Calculated properties

1. Rh2ZnIn [P4/mmm], on the lattice of Rh2ZnAl: PBEsol (remark: without LO-TO splitting) highest zone-center phonon 265 cm-1